Simulation summary

According to DFT-r2SCAN, the (101) surface of NbIr4Al5 (space group P4/mmm) (8.7 Å film) has a density of states within about 0.2 eV of the Fermi energy of 0.392 states/eV per atom. According to DFT-PBEsol, the cubic Hf2RhRu (110) surface (space group Fm-3m, cubic) (4.6-Å-thick slab) (remark: doubtful) has a density of states within about 0.2 eV of the Fermi energy of 0.682 states/eV per atom. At the r2SCAN-L level, orthorhombic Ge2PdPt5Si (space group Amm2, orthorhombic) (remark: doubtful: the k-mesh, or the interpolation on it, may be too coarse) shows a density of states within about 0.2 eV of the Fermi energy of 0.254 states/eV per atom. According to HSEsol, the hexagonal Ni3Ta2Zn (10-10) surface (space group P63/mmc, hexagonal) (12.6-Å-thick slab) has a density of states within about 0.2 eV of the Fermi energy of 0.652 states/eV per atom. According to DFT (LDA), a slab model of the (10-11) surface of Mo2Ta2W3 (thickness t ≈ 11 Å (ordered-cell indices)) has a density of states within about 0.2 eV of the Fermi energy of 0.723 states/eV per atom. At the HSE12 level, the tetragonal MoRh4 (110) surface (space group I4/m, tetragonal) (12.8-Å-thick slab) shows a density of states within about 0.2 eV of the Fermi energy of 0.674 states/eV per atom. At the DFT-HSE06 level, the tetragonal LaPt2SiZn (100) surface (space group P4/nmm, tetragonal) (6.3-Å-thick slab) shows a density of states within about 0.2 eV of the Fermi energy of 0.379 states/eV per atom. According to DFT-r2SCAN, the orthorhombic GeSi2Ti2V (100) surface (space group Cmmm, orthorhombic) (10.6-Å-thick slab) has a density of states within about 0.2 eV of the Fermi energy of 0.592 states/eV per atom.